Simulation summary

Formula; Case; Method; Remark; Result
thermal ALD of CuAl2 on Al/Cu-terminated θ-CuAl2(101) from [Cu(iPr-amd)]2, then Al(CH3)3; doses: 10 Pa for 2 s then 100 Pa for 10 s, with 5 s purges, iPr-amd: N,N'-diisopropylacetamidinate; a mean-field microkinetic model on RPBE//rev-vdW-DF2 (worse than guessing on published processes); "this model missed its lab check; growth from the precursor alone may be false; the precursor already loosens a ligand as it lands; the model has no sink for the precursor's carbon, so any that stays limits growth; saturation is unsure, as dense layers rebuild the surface; self-limited growth, off the film's composition, with solid C favoured"; "net Al growth per cycle (200 °C) 0.042 atoms/nm²; net Cu growth per cycle (200 °C) 0.21 atoms/nm²"
RuAl thermal ALD with alternating RuH2(PF3)4 and Al(C2H5)3 pulses, RuH2(PF3)4 first, on RuAl(110) with mixed Al–Ru termination; doses: 10 Pa for 2 s then 100 Pa for 10 s, with 5 s purges; a mean-field microkinetic model on optB88-vdW//rev-vdW-DF2 (worse than guessing on published processes); "this model missed its lab check; growth from the precursor alone may be false; unlimited, CVD-like growth from an endless supply of gas, off the film's composition, with solid AlF3 favoured; the co-reactant alone keeps depositing its own metal; the precursor alone deposits more if its residues can form a compound"; "net Al growth per cycle (300 °C) 0.00 atoms/nm²; net Ru growth per cycle (300 °C) 0.34 atoms/nm²"